## dissociation of adsorbed CHCHO into adsorbed C₂H₂ and O on Ru(0001)
optB88-vdW//rev-vdW-DF2 results
remark: the same calculation in rev-vdW-DF2 missed its lab check
forward barrier Ea,fwd, referenced to the adsorbed reactant: 1.07 eV

## *Al(N(CH₃)₂)3I → *Al(N(CH₃)₂)2I + *N(CH₃)₂ on Al₃Ta(110) (Al-terminated)
rev-vdW-DF2 results
remark: this method missed its lab check; the barrier may be too low, as DFT didn't follow the whole path
forward barrier Ea,fwd, referenced to the adsorbed reactant: 0.26 eV